DFT results

With PBEsol at r²SCAN's lattice, we obtain for interstitial F next to interstitial H in zinc-blende SiGe (F-43m) (an ordered alloy, charge 0, C3v symmetry) a H–Ge bond length at the defect (64-site supercell, single k-point) of 1.589 Å and a F–Si bond length at the defect (64-site supercell, single k-point) of 1.729 Å.
Calculations on the P-H pair (P(Ge)–H(i)) in diamond-cubic Ge (Fd-3m, no. 227) (at the experimental lattice parameters, charge state 0, C_3v symmetry) with r²SCAN (remark: the structure may be metastable in r2SCAN) yield a H–Ge bond length at the defect (64-site supercell, single k-point) of 1.599 Å, a mean P–Ge distance over 3 neighbors of the defect P atom in a 64-site cell with one k-point of 2.380 Å and a total spin moment m_spin of 0 Bohr magnetons.
Calculations on the Ge-H pair (Ge(Ga)–H(i)) in β-Ga2O3 (C2/m, no. 12) (q = 0, 4-coordinate Ga site, point group C1) with HSE06 at r²SCAN's lattice yield a hydrogen–germanium bond distance in the defect center of 1.572 Å.